| compound | space group | system | functional | remark | result |
|---|---|---|---|---|---|
| a single Ti adatom on V(110) | - | - | GGA-PBEsol | - | distance to the nearest V atom (at the easiest hop's saddle) 1.97 Å; height above the clean surface's outermost atom (at the easiest hop's saddle) 1.80 Å; Bader charge (at the easiest hop's saddle) 0.40 e; magnitude of its Hirshfeld spin moment (at the easiest hop's saddle) 0.00 μB |
| HfO2(001) (monoclinic, hydroxylated, bridging OH at 7.6 nm⁻²) | - | surface Hf atom (bonded to 6 O, and to O of the adsorbate; 1.1 Å below the adsorbate-free surface's top heavy atom) beside intact adsorbed MoO2Cl2, 0.95 nm⁻² coverage | PBEsol ΔSCF on r2SCAN+rVV10 geometries | its lab check passed, but had no case like this; less sure for a transition metal in a compound | core-level Hf 4f7/2 binding-energy shift (relative to the substrate's own line) 0.36 eV |
| amorphous Ga-Zn-O with Ga:Zn = 5:1 | - | O atom (bonded to 3 Ga; 3.91 Å from the defect) at interstitial H (charge -1; as a hydroxyl; nearest metals Ga at 2.3 Å, Ga at 2.4 Å, Ga at 2.6 Å, Ga at 2.7 Å and Zn at 3.1 Å) | HSE06 on r2SCAN geometries | such values missed their lab check; a learned potential made the glass; metals trap two of the electrons | quadrupole coupling C_Q of ¹⁷O 5.07 MHz |
| SiMe3(NHSiMe3) adsorbed on hydroxylated wurtzite ZnO(0001), with 5.6 bridging OH per nm² | - | molecularly adsorbed at 0.92 per nm² | HSE06-D3//r2SCAN+rVV10 | not checked against measurements; the slab has an unscreened polarization field; a bond of the surface opens | adsorption energy (negative if bound) -1.12 eV |
| dangling bond of C3≡Si• type near the SiO2/4H-SiC(11-20) interface | - | 0.8 Å into the 4H-SiC from interface 1, total charge 0, reaction: Si-H + H2O → Si-OH + H2 | r²SCAN | one path at one site in one model; more than one step, with one saddle converged; the products have a lower arrangement; not checked against measurements | reverse barrier 0.40 eV |
| amorphous In-Ga-O with In:Ga = 1:5 | - | Ga atom (neighbours O at 1.91, 1.96, 1.98 and 2.05 Å; H at 1.58 Å; nearest metal Ga at 2.91 Å; 1.58 Å from the defect) at an O vacancy with one H 2.2 Å away (charge -1; as H on metal; the missing O was bonded to 3 Ga; the metals nearest to the vacant site are Ga at 1.5 Å, Ga at 1.6 Å, Ga at 2.2 Å, In at 3.2 Å and Ga at 3.4 Å) | r²SCAN | such values missed their lab check; a learned potential made the glass; metals trap two of the electrons, and in HSE06 such forms are almost never as stable as charge +1 | quadrupole coupling C_Q of ⁷¹Ga -26.1 MHz; field-gradient asymmetry η 0.54 |
| Si–O bond cleavage in SiF3-OSiH3 (a cluster model of SiO2) by HF2⁻ in aqueous solution | - | 6 added explicit waters, c(etchant) = 1 mol/L, along the associative path | ωB97M-V/SMD//B3LYP-D4 | this method missed its lab check; in ωB97M-V/SMD it lies below a neighboring minimum, so is no barrier from that side | Gibbs energy of the third transition state relative to the separated reactants (H transfer, 25 °C) -41.2 kJ/mol |
| bare Mo(211) | - | recoil ejection of Mo from the surface, kick along the outward normal to the Mo atom, which has 12 Mo-Mo bonds to the surface and lies 1.05 Å below the highest atom, 0.97 nm² cell at 0 K, one trajectory after a recoil of 9.333 eV | r2SCAN molecular dynamics | - | magnetic moment within the Mo's atomic spheres (at 107.24 fs) 4.13 μB; magnetic moment within the Mo's atomic spheres (at 132.96 fs) 4.34 μB; magnetic moment within the Mo's atomic spheres (at 164.48 fs) 4.45 μB; magnetic moment within the Mo's atomic spheres (at 200.41 fs) 4.51 μB; magnetic moment within the Mo's atomic spheres (at 242.41 fs) 4.55 μB |
| α-Al2O3 | - | Re-on-Al substitution (Re_Al), charge -1, spin 1/2, about C1 symmetry, nucleus: Al with 6 O at 1.81 to 1.99 Å, 3.51 Å from the atom with the most spin | r2SCAN on HSE06 geometries | the isotropic part lacks core polarization | isotropic ²⁷Al hyperfine coupling a 9.41 MHz; axial ²⁷Al hyperfine coupling b (A∥ = a + 2b) 0.89 MHz |
| Ti2N (titanium nitride) | P42/mnm, tetragonal | Cd interstitial defect (Cd_i) | r²SCAN | - | magnetic moment of Cd 0 μB; relaxation volume 16.9 Å³; shortest Cd-Ti distance 2.40 Å; shortest Cd-N distance 2.66 Å |
| Al-Re compound Al6Re | Cmcm, orthorhombic | off-stoichiometric, +0.2 at.% Al | r2SCAN + dilute-defect thermodynamics | this method missed its lab check on diffusion in compounds; a lower path may exist | effective activation energy at 300 °C of diffusion by the Re interstitial, formation plus migration (along c) 5.48 eV |
| the reaction AlH(CH3)2* → AlH(CH3)* + CH3* on Al/Ir-terminated IrAl(110) precovered with 2.9 PF3 per nm² | - | 1.02 nm² cell | r2SCAN+rVV10//rev-vdW-DF2 | the same calculation in rev-vdW-DF2 missed its lab check on clean surfaces' barriers; the layer rearranges into a higher form than its reference, and a lower one may exist | energy of the transition state relative to the gas-phase reactant -2.73 eV |
| InAl7N8 | Cm | Sr on Al's site, an ordered alloy, on the 2a site with 4 N neighbours at a mean 1.91 Å | DD-RSH-CAM | - | distance from the Sr atom to its nearest neighbour, N (charge +2) 2.30 Å; displacement of the Sr atom from the lattice site (charge +2) 0.10 Å; distance from the Sr atom to its nearest neighbour, N (charge +1) 2.31 Å; displacement of the Sr atom from the lattice site (charge +1) 0.12 Å; distance from the Sr atom to its nearest neighbour, N (charge 0) 2.33 Å; displacement of the Sr atom from the lattice site (charge 0) 0.13 Å |
| diffusion of subsurface C toward the Ti(0001) surface | - | C coverage 1.9 nm⁻², lowest-energy subsurface site (depth ≤ 2.15 Å) → lowest-energy adsorption site | BEEF-vdW on rescaled rev-vdW-DF2 geometries | the same calculation in rev-vdW-DF2 missed its lab check; magnetic, but relaxed without spin | overall barrier (without zero-point energy) 0.87 eV |
| amorphous Ga2O3 | - | O atom (bonded to 3 Ga; 2.84 Å from the defect) at interstitial H (charge -1; as a hydroxyl; nearest metals Ga at 2.4 Å, Ga at 2.6 Å, Ga at 2.6 Å, Ga at 2.7 Å and Ga at 2.8 Å) | LAK on r2SCAN geometries | such values missed their lab check; a learned potential made the glass; metals trap two of the electrons; includes a lasting rearrangement of the glass | quadrupole coupling C_Q of ¹⁷O 5.50 MHz |
| gaseous Pt(C2Me2)(CO)2 | - | name: (2-butyne)dicarbonylplatinum | ωB97M-V//ωB97X-D3(BJ) | more diffuse functions might bind the anion more; the ion is at best metastable | C 2p share of the extra electron's orbital in the relaxed anion 56 %; O 2p share of the extra electron's orbital in the relaxed anion 17 %; Pt 5d share of the extra electron's orbital in the relaxed anion 7 %; share of the extra electron's orbital in the relaxed anion that lies outside the free atoms' occupied shells 19 %; root-mean-square radius of the extra electron's orbital in the relaxed anion 2.6 Å |
| ZB GaAs | - | complex of a Mg-on-Ga substitution and a Se-on-As substitution (Mg_Ga–Se_As), charge 0, atom: Se with 3 Ga at 2.52 to 2.53 Å and 1 Mg at 2.59 Å, part of the defect | r²SCAN | - | Bader charge of Se (ground state) -0.92 e |
| Ba-substituted polar orthorhombic HfO2 with Ba on 6.25% of cation sites and 3.12% of the O sites vacant to compensate it | - | (111) film, +2% epitaxial strain, one Hf30Ba2O62 SQS supercell | GGA-PBEsol | not checked against measurements; the polar phase is strongly distorted | mean static permittivity (at fixed strain) 32.4; static permittivity normal to the film (at fixed strain) 29.6; mean optical permittivity 5.05; static permittivity along the long axis a (at fixed strain) 23.3; static permittivity along b (at fixed strain) 29.0; static permittivity along the polar axis c (at fixed strain) 45.0 |
| C | Fd-3m, cubic | complex of a substitutional Mg impurity and a substitutional N impurity (Mg_C–N_C), charge 0, spin 1/2, about Cs symmetry, nucleus: C with 3 C at 1.48 to 1.49 Å and 1 Mg at 1.87 Å, with the most spin | r2SCAN on HSE06 geometries | - | net spin on the atom (in its Voronoi cell) 0.436 electrons |
| amorphous HfO2 and amorphous SiO2 between TiN(001) electrodes with 1.7 more O per nm² | - | N atom (bonded to 4 Ti at 2.04 to 2.20 Å and 1 Hf at 2.30 Å; 2.1 Å from the defect's centre; in the electrode's outer plane against the amorphous HfO2) at a Ti vacancy (in the electrode's outer plane against the amorphous HfO2) in a stack | PBEsol ΔSCF on r2SCAN geometries | atoms' shifts narrowly missed their lab check; one small model of the interface; the stack has a lower, rebuilt form | core-level N 1s binding energy (from the Fermi level, calibrated to one measured line) 396.78 eV; core-level N 1s binding-energy shift (relative to the mean line inside the electrode without the defect) -0.62 eV; initial-state part of the N 1s shift (relative to the mean line inside the electrode without the defect) -0.61 eV; final-state (screening) part of the N 1s shift (relative to the mean line inside the electrode without the defect) -0.01 eV |
| ZrSiO4 | I41/amd, tetragonal | complex of a F-on-O substitution and a P-on-Si substitution (F_O–P_Si), lowest formation energy configuration for each q | r²SCAN | the pair may not be bound; not checked against measurements | lowest principal value of the elastic dipole (positive if it expands the crystal) (charge +2, Fermi level at the valence band top) 0.0 eV; middle principal value of the elastic dipole (positive if it expands the crystal) (charge +2, Fermi level at the valence band top) 0.2 eV; highest principal value of the elastic dipole (positive if it expands the crystal) (charge +2, Fermi level at the valence band top) 4.8 eV |
| cubic Y2O3 | Ia-3 | F on O's site next to Zr on Y's site, charge -1, spin 1/2, on the Y site with 6 O at a mean 2.28 Å, about C1 symmetry | DD-PBE0 on HSE06 geometries | - | net spin on all the F atoms 0.00 electrons; net spin on all the O atoms 0.37 electrons; net spin on all the Y atoms 0.62 electrons; net spin on all the Zr atoms 0.00 electrons |
| surface reaction Si(CH3)3(OC(CH3)(CHC(CH3)(O)))(ads) → acac(ads) + Si(CH3)3(ads) on Cu(111) | - | acac: acetylacetonate | optB88-vdW//rev-vdW-DF2 | not checked against measurements | reaction energy (each species adsorbed separately) 0.63 eV |
| OH⁻-induced Si–Si cleavage of Si(OH)3-SiH2SiH3 in water (cluster model for Si) | - | 3 added explicit waters, c(etchant) = 1 mol/L, along the associative path | r2SCAN-D4/SMD//B3LYP-D4 | this method missed its lab check | Gibbs energy of the product complex relative to the separated reactants (25 °C) -111.1 kJ/mol |
| an extra Ir atom in organosilicate glass (SiCOH) with one methyl group to each Si | - | charge +1, mean over cells' lowest sites | r²SCAN | this method missed its lab check; the glass is a bond-switching model | distance from Ir to its nearest atom 1.58 Å |
| germanium (111) surface, fully hydrogen-terminated with one H per top Ge atom, after adsorbing 3.2 H per nm² | - | reaction 1/2 H2(g) → H(surface), 1.25 nm² surface cell | r2SCAN+rVV10 | this method missed its lab check on metals; a rebuilt layer, which a real surface needn't reach | mean reaction energy (from zero up to this coverage) 0.26 eV; mean reaction energy (from 1.6 per nm² up to this coverage) 0.14 eV |
| bilayer of ZrSSe (Se-Zr-S from the bottom) on ZrS2 in AbC BaC stacking | - | stacking notation starts at the bottom, capitals mark anions, common in-plane lattice imposed on the layers | rev-vdW-DF2 | not checked against measurements | electrostatic potential step (vacuum above minus below) -48.2 mV; interlayer shear mode of rigid layers 15.6 cm-1; interlayer breathing mode of rigid layers 36.9 cm-1 |
| a free-standing (001) film of 6 cation layers cut from polar orthorhombic (Pca21) ZrO2 | - | polar axis c, 1×2 cell, with 2 × (OH⁻ added on the positive face and H⁺ added on the negative face), doped with 2 In for Zr and 1 O vacancy per 53 Å² cell, dopants in the outermost cation layer at the polarization's positive face | PBEsol on r2SCAN+rVV10 geometries | not checked against measurements; includes a lasting rearrangement of the host | solution energy (taking up bixbyite In2O3 and giving off monoclinic ZrO2) 0.047 eV per In |
| zinc-blende SiGe | F-43m, cubic | Cr-on-Si substitution (Cr_Si), an ordered alloy, charge -1, spin 3/2, about C3v symmetry, nucleus: Ge with 3 Si at 2.36 to 2.37 Å and 1 Cr at 2.45 Å, 2.45 Å from the atom with the most spin | DD-PBE0 on HSE06 geometries | may be spin-contaminated | net spin on the atom (in its Voronoi cell) 0.010 electrons |
| normal Si-Si linkage near the interface of Si-lattice-matched strained Si0.75Ge0.25(001) with SiO2 | - | 1.5 Å into the Si0.75Ge0.25 from interface 1, total charge 0, reaction: Si-Si + H2O → Si-OH + H-Si | r2SCAN+rVV10 | one path at one site in one model; not checked against measurements | reaction energy (final less initial state) -0.04 eV |
| diamond cubic Si | Fd-3m, cubic | complex of a substitutional Bi impurity and a substitutional Te impurity (Bi_Si–Te_Si), charge 0, spin 1/2, about C3v symmetry, nucleus: Si with 3 Si at 2.33 to 2.34 Å and 1 Te at 2.58 Å, with the most spin, mean of 3 alike | r2SCAN on HSE06 geometries | probably depends on the cell's size | net spin on the atom (in its Voronoi cell) 0.092 electrons |
| the gas-phase oxidative addition Rh(hfac)(CO)2 + CH3CH2I → Rh(C2H5)(hfac)I(CO)2 | - | hfac: hexafluoroacetylacetonate | ωB97X-D3(BJ) | - | C-I distance (broken bond, in the product) 3.33 Å; C-I Mayer bond order (broken bond, in the product) 0.00; Rh-C distance (new bond in the product) 2.09 Å; Rh-C Mayer bond order (new bond in the product) 0.96; Rh-I distance (new bond in the product) 2.60 Å; Rh-I Mayer bond order (new bond in the product) 0.96 |